First-principles data

With ωB97X-D3(BJ), we obtain for gaseous CHClI2⁺ (doublet, rearranged, cation of: chlorodiiodomethane) an unpaired spin population on chlorine from Hirshfeld analysis of 0.00 and an integrated spin density on each I atom (Hirshfeld partitioning) of 0.49.
Calculations on the product complex of the gas-phase protolysis Pt(MeCp)(CH3)3 + N2H4 → Pt(NH2NH)(CH3)3 + MeCpH (singlet; MeCpH: 1-methylcyclopentadiene) with ωB97X-D3(BJ) yield a Pt-C bond length (bond that breaks during the reaction) of 2.44 angstrom, a Pt–C Mayer BO (bond cleaved in the reaction) of 0.54, a H-N bond length (bond that breaks during the reaction) of 2.61 angstrom, a H–N Mayer BO (bond cleaved in the reaction) of 0.00, a Pt–N distance (bond formed in the reaction) of 2.10 angstrom and a MBO of the Pt–N bond that forms in the reaction of 1.00.
Calculations on Re at the Σ3 (112)[1-10] symmetric tilt grain boundary in bcc W (substituting on the most compressed W site, one solute atom per 0.74 nm²) with r2SCAN (remark: this method missed its lab check) yield an energy change on moving the solute from a substitutional site in bulk W to the segregation site of -0.13 eV.
With PBEsol on rescaled r2SCAN geometries, we obtain for a free-standing (111) nanofilm (thickness 0.62 nm) of Cu in No. 225 (3 atomic layers thick, top surface covered by an ordered hydrogen overlayer at 9 atoms nm⁻², T = 300 K, current ∥ [12̄1]) (remark: not checked against measurements) a ballistic electrical conductance per unit width with a rigid -0.2 eV shift of the Fermi level of 7.78 G₀/nm, a ballistic electrical conductance per unit width with a rigid -0.1 eV shift of the Fermi level of 7.10 G₀/nm, a ballistic electrical conductance per unit width with a rigid +0.1 eV shift of the Fermi level of 6.32 G₀/nm and a ballistic electrical conductance per unit width with a rigid +0.2 eV shift of the Fermi level of 6.85 G₀/nm.
With ωB97X-D3(BJ), we obtain for gaseous B(OEt)⁺ (doublet, cation of: ethoxoboron) an energy of zero-point vibrations of 1.982 eV.
Calculations on W substituting for Ir at the Σ3 (111)[11̄0] symmetric tilt grain boundary in IrAl with the CsCl structure (1 solute atom per 0.62 nm²) with r2SCAN (remark: not checked against measurements) yield a solute segregation energy to the energetically preferred site from a substitutional site in bulk IrAl (negative if bound) of 0.37 eV.
Calculations on the Si-H cleavage reaction between the H₂F₃⁻ anion and the native oxide layer on Si in aqueous media (cluster model: Si(OSiH₃)₃-H) (3 additional explicit H₂O, etchant at 1 mol L⁻¹, associative reaction path) with ωB97M-V/SMD//B3LYP-D4 (remark: this method missed its lab check) yield an electronic energy change on forming the reactant complex from the isolated reactants of -34.2 kJ/mol, an E_elec rel. to isolated reactants (TS1, Si-F formation, 2 × H transfer) of -9.5 kJ/mol, an E_el(INT1, adduct) − E_el(separated reactants) of -38.2 kJ/mol, an electronic energy of the second transition state relative to the separated reactants (Si-F forms and H transfer) of -9.0 kJ/mol, an electronic energy of the adduct intermediate IM2 with respect to the separated reactants of -36.5 kJ/mol and an electronic energy of the third transition state relative to the separated reactants (Si-H breaks and 3 H transfers) of -4.9 kJ/mol.
Calculations on the gas-phase reaction GeI4 + H2O → GeI3(OH) + HI with transition-state theory on PBE0-D3(BJ) (remark: not checked against measurements; the barrier from the reactants' complex may be much higher) yield a log10 of the pseudo-first-order rate constant in s⁻¹ at 100 Pa of co-reactant and 200 °C of -7.8, a log10 of the pseudo-first-order rate constant in s⁻¹ at 100 Pa of co-reactant and 300 °C of -5.9 and a log10 of the pseudo-first-order rate constant in s⁻¹ at 100 Pa of co-reactant and 400 °C of -4.6.
With DD-PBE0 on HSE06 geometries, we obtain for Fe on Ti's site in anatase TiO2 in I41/amd (charge +2, spin 2, about Cs symmetry, nucleus: Fe with 6 O at 1.78 to 1.90 Å, part of the defect and with the most spin) (remark: transition-metal guests' couplings missed their lab check; a lower, rearranged state exists; the orbital term is left out, and may be large) an isotropic ⁵⁷Fe hyperfine coupling constant A_iso of -11.8 MHz and an axial component T of the ⁵⁷Fe hyperfine tensor (A∥ = a_iso + 2T) of 0.46 MHz.
Calculations on the reaction N-AlMe2* + NH3 → N-AlMe(NH2)* + CH4 (co-reactant's ligand exchange; following N-H* + AlMe3 → N-AlMe2* + CH4; the grafted Al is bonded to one N and two NH2 of the surface) on β-Si₃N₄(0001) bearing 6.0 NH₂ groups and 6.0 NH groups per nm² (surface cell area 1.50 nm²) with r2SCAN+rVV10 yield a zero-point energy correction to the activation energy from the adsorbed state of -0.05 eV, a ZPE(TS) − ZPE(separated reactants) of 0.03 eV, a ZPE correction to the adsorption energy of the unreacted adsorbed state of 0.08 eV and a zero-point energy correction to the reaction energy from the separated reactants to the separated products of 0.01 eV.
Calculations on a Zn atom (bonded to 4 O; 2.72 Å from the defect) at interstitial H (charge -1; as a hydroxyl; nearest metals Zn at 2.6 Å, Zn at 2.7 Å, Zn at 2.8 Å, In at 2.9 Å and In at 3.3 Å) in a-InGaZnO₄ model prepared by cooling at 270 K/ps with r2SCAN (remark: not checked against measurements; a learned potential made the glass; metals trap two of the electrons, and in HSE06 such forms are almost never as stable as charge +1; includes a lasting rearrangement of the glass; without the cell's charged background, about 0.2 eV higher per unit of positive charge; with the core hole its sign may differ) yield a ΔE_B(Zn 1s, initial state) with respect to the pristine-film Zn average of 0.42 eV and an initial-state Zn 1s core-level binding energy shift relative to the same atom in the defect-free structure of 0.07 eV.
Calculations on the gas-phase oxidative addition MoI4 + HCl → MoHClI4 with transition-state theory with Eckart tunneling on ωB97M-V//ωB97X-D3(BJ) (remark: this method missed its lab check on rates; needs a change of spin, so may be far slower; may be far slower at low pressure; a path in another spin may be far faster) yield a common logarithm of the limiting high-pressure second-order rate constant in cm³/(molecule·s) at 100 °C via the singlet pathway of -34.6, a common logarithm of the limiting high-pressure second-order rate constant in cm³/(molecule·s) at 200 °C via the singlet pathway of -30.1, a common logarithm of the limiting high-pressure second-order rate constant in cm³/(molecule·s) at 300 °C via the singlet pathway of -27.0 and a common logarithm of the limiting high-pressure second-order rate constant in cm³/(molecule·s) at 400 °C via the singlet pathway of -24.9.
With transition-state theory on PBE0-D3(BJ), we obtain for the gas-phase reaction InCl2(StBu) → InCl2(SH) + Me2C=CH2 (remark: not checked against measurements) a log10 k∞ (s⁻¹) at 200 °C of -6.9, a log10 k∞ (s⁻¹) at 300 °C of -3.1 and a log10 k∞ (s⁻¹) at 400 °C of -0.5.
Calculations on the gas-phase dissociative electron attachment e⁻ + GeH2(NMe2)2 → GeH(NMe2)2 + H⁻ with PBE0-D3(BJ)//ωB97X-D3(BJ) (remark: not checked against measurements) yield a thermochemical reaction threshold ΔE(0 K) of 2.67 eV.
With PBEsol on HSE06 geometries, we obtain for the point defect As_Al in wurtzite AlN (charge +1, spin 1/2, about Cs symmetry, nucleus: Al with 4 N at 1.87 to 1.89 Å, 1.88 Å from the atom with the most spin, mean of 2 alike) (remark: this charge is never the stable one) a ²⁷Al nuclear quadrupole coupling constant (NQCC) of -2.81 MHz and a local spin population from Voronoi analysis of 0.006 electrons.
Calculations on the pre-reaction complex of the gas-phase oxidative addition Ni(PF₃)₃ + HCl → NiHCl(PF₃)₃ (S = 0) with PBE0-D3(BJ)//ωB97X-D3(BJ) (remark: not checked against measurements) yield a ΔH_298 with respect to the isolated reactants of -37.2 kJ/mol.
With HSE06, we obtain for the N_O defect in a-In-Ga-Zn-O with a cation ratio of In:Ga:Zn = 3:1:2 (O site with bonds of 1.88 Å to Ga, 2.01 Å to Zn, and 2.10 and 2.16 Å to In before substitution) (remark: a learned potential made the glass; not checked against measurements, and a related check on crystals missed; a single hole may be bound too weakly; one site in one model; may include the glass's own relaxation) a trap depth E_c − E_t (+/0) of -0.29 eV, a trap depth E_c − E_t (0/−) of 1.11 eV, a trap level E_t − E_v (+/0) of 2.45 eV and a trap level E_t − E_v (0/−) of 1.05 eV.
Calculations on the reaction [C4H10O3Si]H* + Ru(EtCp)2 → [C4H10O3Si]Ru(EtCp)* + EtCpH (Ru(EtCp)2 = bis(ethylcyclopentadienyl)ruthenium) at a full inhibitor layer of butyltrihydroxysilane (bound by Si(nBu)(OH)3 → SiC4H11O3* + H*; 2.8 per nm²), less one molecule per cell, on methylated amorphous SiO₂ with 2.8 Si-CH₃/nm² and 1.4 OH/nm² (model of SiOCH) (1.45 nm² surface unit cell) with r2SCAN+rVV10 (remark: not checked against measurements; one patch of a glass that a learned potential made; the slab may have a lower form) yield an adsorbed-product state energy with respect to the isolated reactants of 0.32 eV.
Calculations on H* on Ru(0001) with 5.0 pre-adsorbed H* per nm² (1.59 nm² surface supercell) with r2SCAN+rVV10//rev-vdW-DF2 (remark: the same calculation in rev-vdW-DF2 missed its lab check on clean surfaces; the clean surface's cell may differ in width) yield an adsorption energy relative to that on the clean surface (positive = destabilized) of 0.05 eV.
Calculations on the (Vac_N + F_O) complex in Si₂N₂O in No. 36 (charge -1, spin 1/2, about C1 symmetry, nucleus: O with 2 Si at 1.63 to 1.64 Å, 4.39 Å from the atom with the most spin) with PBEsol on HSE06 geometries yield an a_iso(¹⁷O) of -22.2 MHz, an anisotropic part b of the ¹⁷O hyperfine interaction (A∥ = a_iso + 2b) of -1.15 MHz, an oxygen-17 quadrupole coupling constant (QCC) of -5.34 MHz and a local spin population from Voronoi analysis of 0.010 electrons.
With HSE06 (partly with r2SCAN force constants) + T-matrix and Boltzmann transport, we obtain for Zn on Al's site in alpha-Al2O3 in R-3c (charge -1, no free-carrier scattering, averaged over directions) (remark: the same calculation in r2SCAN missed its lab check on dopants that give free carriers; the defect's scattering is probably a little low) a κ_L at 300 K with 1 × 10¹⁷ defects/cm³ of 37.3 W/(m K), a lattice thermal conductivity at 300 K for a defect concentration of 1 × 10¹⁸ cm⁻³ of 37.2 W/(m K), a κ_L at 300 K with 1 × 10¹⁹ defects/cm³ of 36.2 W/(m K), a 300 K lattice thermal conductivity at a defect density of 1E20 cm-3 of 30.2 W/(m K) and a κ_ph (T = 300 K, n_def = 1 × 10²¹ cm⁻³) of 17.6 W/(m K).
Calculations on gaseous SrCp2⁻ (doublet, anion of: bis(cyclopentadienyl)strontium) with ωB97X-D3(BJ) yield a shortest Sr–C bond length (central atom to ligand) of 2.808 angstrom, a max. central atom-ligand distance d(Sr-C) of 2.830 angstrom and an angle at Sr between the Cp ring centers of 127 degrees.
Calculations on an O vacancy near the interface of Al2O3 on Al0.25Ga0.75N(0001) (1.1 Å into the amorphous Al2O3 from interface 1, the Ga face, (0001), of Al0.25Ga0.75N against Al2O3, at a site bonded to 2 Al + 1 Ga) with HSE06 (remark: one site in one model; a lower structure may be missing; this method missed its lab check) yield a spacing of the (q/q−1) and (q+1/q) charge transition levels, U_eff = ε(q/q−1) − ε(q+1/q), at q = +1 of -0.01 eV.
With transition-state theory on r2SCAN+rVV10, we obtain for the reaction Ru(tmm)(CO)3 → Ru(tmm)(CO)2* + CO (Ru(tmm)(CO)3 = tricarbonyl(trimethylenemethane)ruthenium) at a full inhibitor layer of acetylacetone (enol) (bound by Hacac + OH* → C5H7O2* + H2O; 3.3 per nm²) on amorphous HfO₂ surface bearing 6.7 OH groups per nm² (cell footprint 1.19 nm², gas pressure set to 10 Pa) (remark: not checked against measurements; from a constrained structure, not a true saddle; one patch of a glass that a learned potential made; the final products' energy is unknown; with estimated vibrations) a log10 of the site-normalised net rate (s⁻¹) at 150 °C, parallel reactions not considered of -44.2, a log10 of the site-normalised net rate (s⁻¹) at 250 °C, parallel reactions not considered of -35.8 and a log10 of the site-normalised net rate (s⁻¹) at 350 °C, parallel reactions not considered of -30.1.